| Formula | Symmetry | Case | Method | Remark | Result |
|---|---|---|---|---|---|
| monoclinic gallium(III) oxide | - | vacancy–Be defect pair (VO–BeGa), on the Ga site with 4 O neighbours at a mean 1.84 Å and the O site with 3 Ga neighbours at a mean 1.91 Å, net spin 1 μB at charge 0 and 0 μB at charge -1, in a metastable form at charge -1 | HSE06 | one charge is never the lowest (negative U) | (0/-1) thermodynamic transition level above the valence band edge 3.79 eV; (0/-1) thermodynamic transition level below the conduction band edge 0.42 eV |
| first intermediate in the aqueous cleavage of the Ge-Ge bond of Ge(OGeH3)2(GeH3)-GeH3 (a cluster model of germanium under its native oxide) by HF | - | 3 further explicit waters, etchant at 1 mol/L, associative path; at this point: adduct | B3LYP-D4/C-PCM | - | distance between the central Ge and the leaving Ge 2.443 Å; new Ge–F bond length 2.047 Å; ∠(new ligand–central atom–leaving group) 85 degrees |
| single Mo adatom at a triangular-microfacet step edge (B step) on the (111) face of Ag | - | - | transition-state theory on r2SCAN+rVV10 | this method missed its lab check on barriers; the adatom is metastable, as it's lower once it enters or rearranges the surface; the prefactor is assumed, and may be tenfold off | step-edge exchange rate per path for adatom descent at 25 °C 1.1e+10 s⁻¹; step-edge exchange rate per path for adatom descent at 100 °C 2.8e+10 s⁻¹ |
| substitutional Y on the Zr site in amorphous ZrB2 | - | mean over sites | r2SCAN | not checked against measurements; a learned potential made the glass | ΔE_sub, reference: bulk Y, bulk Zr 0.78 eV |
| amorphous Ga-Zn oxide (Ga:Zn = 1:1) | - | Zn atom (bonded to 4 O at 1.91 to 2.05 Å), defect-free, quenched sample 7 | r2SCAN | such values missed their lab check; a learned potential made the glass | ⁶⁷Zn C_Q 17.1 MHz; asymmetry ηQ of the quadrupole coupling tensor 0.04 |
| Si(100)-(2×1), with one NH2 and one H on each dimer, and every NH2 on the same side of the row | - | band of the Hf-N stretch of N bonded to two C and Hf (mixed with the rock of CH3 bonded to C; rock of CH3 bonded to N; the higher in wavenumber of 2 such; 2 modes per cell) at the reacting site after the step N-H* + Hf(NEtMe)4 → N-Hf(NEtMe)3* + HNEtMe, 1.2 nm² cell | rev-vdW-DF2 | the product may have lower forms | bond length averaged over the stretching bonds 2.075 Å |
| breaking of the Si-C bond in a cluster model of SiC or SiCO, SiF3-CH2Si(OH)3, by H2O in the aqueous phase | - | 3 further explicit waters, in pure water, associative path | ωB97M-V/SMD//B3LYP-D4 | this method missed its lab check; the change with temperature is unreliable | largest free energy barrier at 80 °C measured from the reactants or any preceding minimum 164.2 kJ/mol; log10 of the Eyring rate constant per bond (s⁻¹) in pure water at 80 °C -11.4; largest free energy barrier at 160 °C measured from the reactants or any preceding minimum 178.3 kJ/mol; log10 of the Eyring rate constant per bond (s⁻¹) in pure water at 160 °C -8.5 |
| CH3O on Ru(0001) with 2.0 preadsorbed CH2CHCHCH2 per nm² | - | 1.02 nm² cell | optB88-vdW//rev-vdW-DF2 | the same calculation in rev-vdW-DF2 missed its lab check on clean surfaces | energy of formation from CH4(g), H2O(g) and H2(g) 0.40 eV; coverage-induced change in adsorption energy from the clean surface (positive if weaker) 0.12 eV |
| substitutional Re on the Ta site in amorphous Ta4N | - | mean over sites | PBEsol on r2SCAN geometries | not checked against measurements; a learned potential made the glass; some hops differ from the host atom's; sites were chosen for an easy hop of the host's atom | binding energy to a neighboring Ta vacancy (positive = attractive) -0.27 eV; activation energy of the vacancy hop relative to that of Ta itself (difference in barriers minus vacancy binding) 1.04 eV |
| periclase (magnesia) | - | Ti–N defect pair (TiMg–NO), in its lowest form at each charge | DD-r2SCAN | the supercell may bias an open shell's anisotropy; not checked against measurements | min. slope of formation energy vs. (001) biaxial tensile strain across orientational variants of the defect, charge 0 -91 meV/%; maximum dE_f/dε over defect orientations for biaxial tensile strain in the (001) plane, charge state 0 -58 meV/%; rate of change of the formation energy with uniaxial-stress tensile strain along [110], q = 0, lowest value over orientations -43 meV/%; dE_f/dε for uniaxial stress ∥ [110] (ε > 0 in tension, q = 0, max. over orientations) -27 meV/% |
| an extra O atom in amorphous Ti60Ni40 | - | in one cell, at the most stable site, with nearby atoms Ti 2.09, Ti 2.09, Ti 2.12, Ti 2.13, Ti 2.14, Ti 2.17 Å away, without zero-point energy | RPBE on rescaled r2SCAN geometries | not checked against measurements; a learned potential made the glass | solution energy per atom at the most stable site relative to triplet O2 gas -4.92 eV |
| pristine Rh(111) | - | band of the Co-C stretch of C bonded to Co, O and three Rh (mixed with the skeletal bend at Rh bonded to C, O and 9 Rh; the lower in wavenumber of 2 such; one mode per cell) at the reacting site after the step CoCp(CO)2 → Co(C5H5)(CO)* + CO*, 1.0 nm² cell | rev-vdW-DF2 | not checked against measurements; the product may have lower forms | infrared band strength per cell for out-of-plane polarisation 2.9 km/mol |
| (0001) surface of β-Si3N4 with NH2 and NH coverages of 6.0 and 6.0 nm⁻² | - | C atom (in a molecule with no bond to the surface; bonded to 3 H and C; one of 6 alike) of intact adsorbed Mo(NtBu)2(NMe2)2, coverage 0.67 per nm² | PBEsol ΔSCF on r2SCAN+rVV10 geometries | not checked against measurements | core-level C 1s binding-energy shift (relative to C bonded to 3 H and C in gaseous Mo(NtBu)2(NMe2)2) -0.46 eV |
| reaction Ir(C2H4)2(Cp)* → Ir(cyclo[CCHCHCHCH])(C2H4)2* + H* on Ir(111) precovered with 5.6 CO per nm² | - | 1.61 nm² cell | harmonic transition-state theory on RPBE//rev-vdW-DF2 | any barrier to entering the layer is left out; may be too fast, as any rise to the separated fragments isn't counted | log10 of the reactive uptake coefficient at 300 °C, excluding site blocking by the layer -17.1 |
| amorphous In-Ga-Zn oxide (In:Ga:Zn = 10:1:1) | - | O atom (bonded to 4 In at 2.10 to 2.26 Å), defect-free, quenched sample 7 | r2SCAN | such values missed their lab check; a learned potential made the glass | ¹⁷O quadrupolar coupling constant C_Q -2.95 MHz; asymmetry ηQ of the quadrupole coupling tensor 0.81 |
| Mg_3/F-TiN(111) (full F layer on the next N sites) | - | lowest flat-lying form | r2SCAN+rVV10 | an idealized termination | shortest Mg-Mg distance in the cluster 2.97 Å; closest contact with a surface F atom 2.06 Å; cluster net spin magnetic moment from Hirshfeld analysis 0.3 μ_B; E_adh, frozen free-cluster reference (positive = bound) 1.57 eV |
| hydroxylated (0001) surface of hexagonal La2O3 with 10.0 OH groups per nm² | - | C atom (in C2H5Zn; bonded to 3 H and C) of the adsorbed product of the step O-H* + ZnEt2 → O-ZnEt* + C2H6, coverage 0.83 per nm² | r2SCAN ΔSCF on r2SCAN+rVV10 geometries | not checked against measurements; one of several forms of this termination; the surface is metastable, as it has a lower form; the product may have lower forms | initial-state part of the C 1s shift (relative to C bonded to 3 H and C in gaseous ZnEt2) -0.71 eV |
| reaction IrCl3* + H* → IrCl2* + HCl* on Si-terminated IrSi(011) (axes b < a < c) precovered with 12.7 H per nm² | - | 1.57 nm² cell | harmonic transition-state theory on r2SCAN+rVV10//rev-vdW-DF2 | the same calculation in rev-vdW-DF2 missed its lab check on clean surfaces' barriers; it may split as it lands; the layer rearranges into a higher form than its reference, and a lower one may exist; a lower path may have been missed; may be too fast, as any rise to the separated fragments isn't counted | log₁₀(k1/s⁻¹), forward step, per site with θ = 1 for each adsorbed reactant, T = 200 °C 1.2; log₁₀(k1/s⁻¹), forward step, per site with θ = 1 for each adsorbed reactant, T = 300 °C 3.5; log₁₀(k1/s⁻¹), forward step, per site with θ = 1 for each adsorbed reactant, T = 400 °C 5.0 |
| low-cristobalite SiO2(101) (single-silanol coverage: 4.9 nm⁻²) | - | band of the Si-O stretch of O bonded to Hf and Si (mixed with the Hf-O stretch of O bonded to Hf and Si; one mode per cell) at the reacting site after the step O-Hf(OMe)3* + H2S → O-Hf(OMe)2(SH)* + MeOH (earlier: Hf(OMe)4 monomer binds at O-H and loses OMe as MeOH), 1.6 nm² cell | PBEsol | the product may have lower forms | bond length averaged over the stretching bonds 1.610 Å |
| the aqueous conversion of [VO(NH2OH)(H2O)4]²⁺ (distorted octahedral, doublet, ligand bound by 1 O on N, protonated at amine N) to [VO(NH2OH)(H2O)3]²⁺ (trigonal bipyramidal, doublet, ligand bound by 1 O on N, protonated at amine N) | - | balanced by liquid water; ligand, in any protonation state: hydroxylamine | r2SCAN-D4/SMD//B3LYP-D4 with no outer waters | not checked against measurements | standard Gibbs energy change (ΔG°, 25 °C) 13.4 kJ/mol |
| the reaction ZrF2* → ZrF* + F* on Si-terminated ZrSi2(021) (axes c < a < b) | - | - | harmonic transition-state theory on RPBE//rev-vdW-DF2 | - | log₁₀ of the forward rate constant kf (s⁻¹) at 200 °C 5.6; log₁₀ of the forward rate constant kf (s⁻¹) at 300 °C 6.8; log₁₀ of the forward rate constant kf (s⁻¹) at 400 °C 7.7; log10 of the reverse rate constant in s⁻¹ at 300 °C, per site at unit coverages 8.8 |
| short-circuited Co(0001)/Pca2_1-HfO2(111)/Co(0001) heterostructure | - | 6 cation planes thick, hcp Co strained to fit the film, abrupt single-domain model, polarization counted from cubic fluorite | RPBE on r2SCAN+rVV10 geometries | not checked against measurements; an electrode reconstructed | out-of-plane internal field E_int in the film (positive if parallel to the polarization) 0.7 MV/cm |
| N diffusion along the coincidence interface of Rh(111) with Ti(0001) | - | matched at 16:13 surface cells, rotated by 13.9°, Ti strained by 1.6% and 1.6% | PBEsol | the same calculation in r2SCAN missed its lab check; an idealized interface; the defect probably lies lower away from the interface; a lower state lies just beyond the searched zone | energy of N in the interstitial position above its ground-state configuration there 0.00 eV |
| wurtzite aluminum nitride | P63mc | S–B defect pair (SN–BAl), charge 0, spin 1/2, about Cs symmetry, nucleus: N with 1 B at 1.60 Å and 3 Al at 1.90 to 1.93 Å, 1.6 Å from the atom with the most spin, mean of 2 alike | HSE06 | this charge is never the stable one | a_iso(¹⁴N) 15.6 MHz; dipolar hyperfine coupling T of ¹⁴N (A∥ = A_iso + 2T) 1.64 MHz; quadrupolar coupling constant CQ for nitrogen-14 1.58 MHz; asymmetry of the EFG tensor 0.18; Voronoi spin population of the atom 0.042 electrons; atomic s spin population ρs (PAW sphere) 0.005 electrons |